With optB88-vdW//rev-vdW-DF2, we obtain for the reaction Ru(cymene)(chd)* → Ru(cyclo[C(CH(CH2)(CH3))CHCHC(CH3)CHCH])(chd)* + H* on Ru(10-15) precovered with 11.8 H per nm² (1.69 nm² cell, chd: 1,3-cyclohexadiene, cymene: p-cymene) (remark: the same calculation in rev-vdW-DF2 missed its lab check on clean surfaces' barriers; the barrier may be far too high, as the path may not begin at the reactant's lowest pose) an energy of the transition state relative to the gas-phase reactant of -1.98 eV and an energy of the transition state less that on the clean surface, both relative to the gas of 2.73 eV.

Calculations on the reaction Cu(Me-amd)* → Cu(CH3NC(CH3)NCH2)* + H* on Al-terminated θ-CuAl2(001) precovered with 16.4 H per nm² (1.46 nm² cell, Me-amd: N,N'-dimethylacetamidinate) with RPBE//rev-vdW-DF2 (remark: the barrier may be too high, as the path starts above the reactants' lowest state; the surface itself rearranges; the layer rearranges into a higher form than its reference, and a lower one may exist; the search may have missed a lower arrangement of the layer; may include a further rebuilding of the surface) yield an energy of the transition state relative to the gas-phase reactant of -0.51 eV and an energy of the transition state less that on the clean surface, both relative to the gas of 1.60 eV.

Calculations on bond scission RuF5* → RuF4* + F* on Ru/Si-terminated CsCl-structure RuSi(110) bearing 16.5 Ru per nm² (slab cell with a surface area of 0.97 nm²) with r2SCAN+rVV10//rev-vdW-DF2 (remark: the same calculation in rev-vdW-DF2 missed its lab check on clean surfaces' barriers) yield an energy of the transition state relative to the gas-phase reactant of -5.45 eV.

Calculations on the reaction Ni(EtCp)2* → Ni(cyclo[C(CHCH3)CHCHCHCH])(EtCp)* + H* on Al/Ni-terminated NiAl(110) precovered with 4.9 C2H5 per nm² (slab cell with a surface area of 1.64 nm²) with RPBE//rev-vdW-DF2 yield an energy of the transition state relative to the gas-phase reactant of 1.92 eV and an energy of the transition state less that on the clean surface, both relative to the gas of 0.53 eV.

Calculations on the reaction H2* → 2 H* on Si-terminated Mo3Si(110) precovered with 17.7 H per nm² (slab cell with a surface area of 1.35 nm²) with r2SCAN+rVV10//rev-vdW-DF2 (remark: the same calculation in rev-vdW-DF2 missed its lab check on clean surfaces' barriers; the layer rearranges into a higher form than its reference, and a lower one may exist; the search may have missed a lower arrangement of the layer) yield an energy of the transition state relative to the gas-phase reactant of 0.16 eV and an energy of the transition state less that on the clean surface, both relative to the gas of 0.35 eV.

Calculations on AlCl3(ads) → AlCl2(ads) + Cl(ads) on acac-precovered (2.5 nm⁻²) Al/Sc-terminated Al3Sc(111) (2.03 nm² cell, acac: acetylacetonate) with r2SCAN+rVV10//rev-vdW-DF2 (remark: the same calculation in rev-vdW-DF2 missed its lab check on clean surfaces' barriers; the barrier may be too high, as the path starts above the reactants' lowest state) yield an energy of the transition state relative to the gas-phase reactant of -1.09 eV.

With rev-vdW-DF2, we obtain for the reaction SiH2Cl2* → SiHCl2* + H* on Si-terminated CoSi2(111) precovered with 3.4 acac per nm² (1.49 nm² cell, acac: acetylacetonate) (remark: this method missed its lab check on clean surfaces' barriers; the layer has a lower arrangement that the search missed; the surface itself rearranges; counts from the reactant's rearranged layer; the top may be too high, as its layer is in a higher form than the reactant's) an energy of the transition state relative to the gas-phase reactant of 0.78 eV.

With optB88-vdW//rev-vdW-DF2, we obtain for the elementary step MoOCl4* → MoCl4* + O* on Cl-covered Mo(321) with 7.2 preadsorbed Cl atoms per nm² (slab cell with a surface area of 1.11 nm²) (remark: the same calculation in rev-vdW-DF2 missed its lab check on clean surfaces' barriers; the layer rearranges into a higher form than its reference, and a lower one may exist; any barrier to entering the layer is left out; further bonds break past the saddle) an energy of the transition state relative to the gas-phase reactant of -2.51 eV.